{"compound": "ScLuO3", "space_group": "R-3c, no. 167", "method": "r²SCAN", "ρ [g cm⁻³]": 6.630, "average nearest-neighbour interatomic distance [Å]": 2.021, "a [Å]": 5.658, "lattice parameter c [Å]": 14.52, "mean distance d_avg of the 3 nearest atoms from the Sc site [Å]": 1.974}
{"compound": "Sr2CoCuP2", "space_group": "P-6m2, no. 187", "method": "r²SCAN", "ρ [g cm⁻³]": 4.950, "average nearest-neighbour interatomic distance [Å]": 2.580, "a [Å]": 3.951, "lattice parameter c [Å]": 8.923, "mean distance d_avg of the 3 nearest atoms from the Co site [Å]": 2.281}
{"compound": "Cu2CrSe4", "space_group": "C2, no. 5", "method": "rev-vdW-DF2", "ρ [g cm⁻³]": 5.533, "average nearest-neighbour interatomic distance [Å]": 2.308}
{"compound": "BaMg2Cu3", "space_group": "P4/mmm, no. 123", "method": "r²SCAN", "ρ [g cm⁻³]": 5.371, "average nearest-neighbour interatomic distance [Å]": 2.785, "a [Å]": 3.377, "lattice parameter c [Å]": 10.21, "first-shell ⟨d⟩ at the Cu site [Å]": 2.724}
{"compound": "YSc3Sb3Te", "space_group": "Immm, no. 71", "system": "Immm order with 42% unlike pairs", "method": "r²SCAN", "ρ [g cm⁻³]": 5.584, "average nearest-neighbour interatomic distance [Å]": 2.937, "a [Å]": 8.442, "b lattice parameter [Å]": 8.446, "lattice parameter c [Å]": 11.96}
{"compound": "K2AgBr7", "space_group": "I4/mmm, no. 139", "method": "HSE06", "ρ [g cm⁻³]": 3.367, "average nearest-neighbour interatomic distance [Å]": 2.794, "a [Å]": 8.052, "lattice parameter c [Å]": 11.34, "mean distance d_avg of the 12 nearest atoms from the K site [Å]": 4.037}
{"compound": "ZrSn2S6", "space_group": "R-3", "method": "r²SCAN+D3(BJ)", "ρ [g cm⁻³]": 4.136, "average nearest-neighbour interatomic distance [Å]": 2.568, "a [Å]": 6.368, "lattice parameter c [Å]": 17.87, "mean distance d_avg of the 6 nearest atoms from the Zr site [Å]": 2.594}
{"compound": "Au2SnBi", "space_group": "Amm2, no. 38", "method": "r²SCAN", "ρ [g cm⁻³]": 12.21, "average nearest-neighbour interatomic distance [Å]": 2.848}
{"compound": "RbRuO3", "space_group": "R-3m, no. 166", "method": "r²SCAN", "ρ [g cm⁻³]": 5.099, "average nearest-neighbour interatomic distance [Å]": 2.143, "a [Å]": 5.401, "lattice parameter c [Å]": 18.14, "mean distance d_avg of the 6 nearest atoms from the Rb site [Å]": 2.917}
{"compound": "Sc6GaAl", "space_group": "P-6m2, no. 187", "method": "r²SCAN", "ρ [g cm⁻³]": 3.552, "average nearest-neighbour interatomic distance [Å]": 3.042, "a [Å]": 6.283, "lattice parameter c [Å]": 5.011, "mean distance d_avg of the 12 nearest atoms from the Sc site [Å]": 3.123}
{"compound": "CaRuN3", "space_group": "Cmcm, no. 63", "method": "r²SCAN", "ρ [g cm⁻³]": 4.455, "average nearest-neighbour interatomic distance [Å]": 1.724, "a [Å]": 3.952, "b lattice parameter [Å]": 11.91, "lattice parameter c [Å]": 5.802, "mean distance d_avg of the 4 nearest atoms from the Ru site [Å]": 1.912}
{"compound": "Zn4C", "space_group": "Pm-3m, no. 221", "method": "PBEsol", "ρ [g cm⁻³]": 6.523, "average nearest-neighbour interatomic distance [Å]": 2.227, "a [Å]": 4.114, "mean distance d_avg of the 6 nearest atoms from the C site [Å]": 2.057}
{"compound": "Nb2Ga3", "space_group": "Cmcm, no. 63", "method": "r²SCAN", "ρ [g cm⁻³]": 8.058, "average nearest-neighbour interatomic distance [Å]": 2.513, "a [Å]": 3.407, "b lattice parameter [Å]": 24.27, "lattice parameter c [Å]": 3.938, "first-shell ⟨d⟩ at the Ga site [Å]": 2.373}
{"compound": "UPtGa", "space_group": "P-62m, no. 189", "expt.": "a = 7.057 Å (Fe2P type)", "method": "PBEsol", "ρ [g cm⁻³]": 14.86, "average nearest-neighbour interatomic distance [Å]": 2.733, "a [Å]": 6.898, "lattice parameter c [Å]": 4.091, "mean distance d_avg of the 9 nearest atoms from the Pt site [Å]": 2.795}
{"compound": "V12Sn2SiGe", "space_group": "Fm-3, no. 202", "method": "r²SCAN", "ρ [g cm⁻³]": 6.987, "average nearest-neighbour interatomic distance [Å]": 2.393, "a [Å]": 9.664, "mean distance d_avg of the 12 nearest atoms from the Sn site [Å]": 2.731}
{"compound": "LaPt2Al2", "space_group": "P4/nmm", "method": "r²SCAN", "ρ [g cm⁻³]": 9.947, "average nearest-neighbour interatomic distance [Å]": 2.681, "a [Å]": 4.351, "lattice parameter c [Å]": 10.28, "first-shell ⟨d⟩ at the Pt site [Å]": 2.539}
{"compound": "Ni2In", "space_group": "P-3m1", "method": "r²SCAN", "ρ [g cm⁻³]": 9.518, "average nearest-neighbour interatomic distance [Å]": 2.553, "a [Å]": 4.226, "lattice parameter c [Å]": 5.238, "closest interatomic contact involving nickel [Å]": 2.524}
{"compound": "Zr4CuIn3", "space_group": "P4/mmm, no. 123", "method": "r²SCAN", "ρ [g cm⁻³]": 7.752, "average nearest-neighbour interatomic distance [Å]": 3.016, "a [Å]": 3.128, "lattice parameter c [Å]": 16.92, "mean distance d_avg of the 12 nearest atoms from the Cu site [Å]": 2.934}
{"compound": "In4N3P", "space_group": "Cm, no. 8", "method": "r²SCAN", "ρ [g cm⁻³]": 6.182, "average nearest-neighbour interatomic distance [Å]": 2.224, "a [Å]": 13.62, "b lattice parameter [Å]": 3.701, "lattice parameter c [Å]": 6.393, "conventional unit-cell parameter β [deg]": 117.5}
{"compound": "SrPbSn2O6", "space_group": "P4/nbm, no. 125", "method": "HSE06", "ρ [g cm⁻³]": 7.820, "average nearest-neighbour interatomic distance [Å]": 2.166, "a [Å]": 5.691, "lattice parameter c [Å]": 8.237}
{"compound": "ZnRhSi2", "space_group": "Pmmn, no. 59", "method": "PBEsol", "ρ [g cm⁻³]": 6.502, "average nearest-neighbour interatomic distance [Å]": 2.442, "a [Å]": 3.527, "b lattice parameter [Å]": 3.556, "lattice parameter c [Å]": 9.141, "mean distance d_avg of the 13 nearest atoms from the Zn site [Å]": 2.875}
{"compound": "GeF4", "space_group": "C2/c, no. 15", "expt.": "GeF4 (I-43m): density 3.148 g/cm³ (solid)", "method": "HSE06+D3", "ρ [g cm⁻³]": 3.148, "average nearest-neighbour interatomic distance [Å]": 1.690, "conventional unit-cell parameter β [deg]": 117.0, "mean distance d_avg of the 4 nearest atoms from the Ge site [Å]": 1.690}
{"compound": "CsIBr2", "space_group": "P6_3/mmc, no. 194", "expt.": "CsIBr2 (phase not stated): density 4.25 g/cm³ (orthorhombic)", "method": "PBEsol", "ρ [g cm⁻³]": 2.946, "average nearest-neighbour interatomic distance [Å]": 2.934, "a [Å]": 5.914, "lattice parameter c [Å]": 15.61, "mean distance d_avg of the 6 nearest atoms from the Cs site [Å]": 3.618}
{"compound": "Ca2ZrTiN4", "space_group": "P4mm, no. 99", "method": "HSE06", "ρ [g cm⁻³]": 3.908, "average nearest-neighbour interatomic distance [Å]": 2.057, "a [Å]": 3.850, "lattice parameter c [Å]": 7.889, "first-shell ⟨d⟩ at the Ca site [Å]": 2.951}
{"compound": "Nb3WC2N2", "space_group": "P3m1, no. 156", "method": "r²SCAN", "ρ [g cm⁻³]": 9.967, "average nearest-neighbour interatomic distance [Å]": 2.177, "a [Å]": 2.989, "lattice parameter c [Å]": 11.08, "mean distance d_avg of the 6 nearest atoms from the W site [Å]": 2.177}
{"compound": "GeHf5N8", "space_group": "F-43m, no. 216", "method": "PBEsol", "ρ [g cm⁻³]": 10.25, "average nearest-neighbour interatomic distance [Å]": 2.038, "a [Å]": 8.872, "first-shell ⟨d⟩ at the Hf site [Å]": 2.158}
{"compound": "Hf3Fe2Ni", "space_group": "I4/mmm, no. 139", "system": "I4/mmm order with 56% unlike pairs", "method": "r²SCAN", "ρ [g cm⁻³]": 12.68, "average nearest-neighbour interatomic distance [Å]": 2.691, "a [Å]": 4.417, "lattice parameter c [Å]": 18.96}
{"compound": "Ni3CoInBi", "space_group": "P-6m2", "method": "r²SCAN", "ρ [g cm⁻³]": 10.90, "average nearest-neighbour interatomic distance [Å]": 2.510, "a [Å]": 4.309, "lattice parameter c [Å]": 5.294, "mean distance d_avg of the 11 nearest atoms from the Co site [Å]": 2.709}
{"compound": "Sr3Li2Zn2As4", "space_group": "P-3m1, no. 164", "method": "r²SCAN", "ρ [g cm⁻³]": 4.617, "average nearest-neighbour interatomic distance [Å]": 2.723, "a [Å]": 4.355, "lattice parameter c [Å]": 15.49, "mean distance d_avg of the 3 nearest atoms from the Li site [Å]": 2.514}
{"compound": "CaCe3Se4", "space_group": "Cmmm, no. 65", "method": "PBEsol", "ρ [g cm⁻³]": 6.413, "average nearest-neighbour interatomic distance [Å]": 2.913, "a [Å]": 8.311, "b lattice parameter [Å]": 11.72, "lattice parameter c [Å]": 4.126, "mean distance d_avg of the 6 nearest atoms from the Ce site [Å]": 2.939}
{"compound": "Cd4GeTe5", "space_group": "R-3m, no. 166", "method": "r²SCAN", "ρ [g cm⁻³]": 6.936, "average nearest-neighbour interatomic distance [Å]": 3.003, "a [Å]": 4.283, "lattice parameter c [Å]": 52.45, "mean distance d_avg of the 6 nearest atoms from the Ge site [Å]": 2.990}
{"compound": "AlSBr", "space_group": "P2_1/m, no. 11", "method": "r²SCAN+D3(BJ)", "ρ [g cm⁻³]": 2.905, "average nearest-neighbour interatomic distance [Å]": 2.254, "a [Å]": 5.567, "b lattice parameter [Å]": 3.682, "lattice parameter c [Å]": 7.750, "conventional unit-cell parameter β [deg]": 91.14}